According to AM05, the YFeSi(100) surface [P4/nmm] (10.0 Å slab) has a DOS near EF (about ±0.2 eV) of 0.966 states/eV per atom, a spin polarization ratio near the Fermi energy of -40.03 % and a maximum atom-resolved spin moment of 1.427 Bohr magnetons. According to HSE, the Hf2TiC2(001) surface [C2/m] (17.6 Å slab) (remark: doubtful: it includes the strain energy of another functional's geometry) has a surface energy σ of 2.20 J m⁻². According to r²SCAN, a bromine substitutional on selenium (site 1 of 6) in a sheet of WMo4S4Se6 (site fraction 1/12) (remark: doubtful) has a substitution energy E_sub of 1.22 eV. In the lab, ZrO2 (phase not stated) shows an electron affinity of 2.5 eV. At the r2SCAN+D3(BJ)-ATM level, the ZrO2(110) surface [Pca21] (3.6 Å slab) shows a CBM depth below vacuum of 2.19 eV. According to GGA-PBEsol, a neutral vacancy on the lanthanum sublattice in LaPdGa [P-6m2] (periodic cell with 36 atoms) has a DOS near EF (about ±0.4 eV) of 0.763 states/eV per atom. At the r2SCAN+SOC level, a neutral vacancy on the platinum sublattice (site 1 of 2) in Y4RuPt3 [P4/mmm] (periodic cell with 32 atoms) shows a DOS near EF (about ±0.4 eV) of 0.452 states/eV per atom. According to r2SCAN+D3(BJ)-ATM, the CdGe2O5(100) surface [P-1] (9.7 Å slab) has an IP of 7.11 eV. At the r2SCAN+rVV10 level, the AuAg(11-20) surface [P-6m2] (5.7 Å slab) shows a DOS near EF (about ±0.2 eV) of 0.344 states/eV per atom. According to MACE-MPA-0 (machine-learned potential), Ti5NbIr6 [Immm] has a compression modulus of 240 GPa. According to LDA, ScRhCuAl [F-43m] (remark: doubtful: it includes the strain energy of another functional's geometry) has a heat of formation of -0.68 eV/atom. At the HSE level, the FeAlGe(001) surface [P4/nmm] (16.4 Å slab) shows an electron work function of 3.87 eV. At the GGA-PBEsol level, an indium substitutional on cadmium in MgCdZn2O4 [P2/m] (site fraction 1/4) shows a theoretical largest energy gap near the Fermi level of 0.483 eV and a theoretical energy gap between occupied and unoccupied states of 0.000 eV.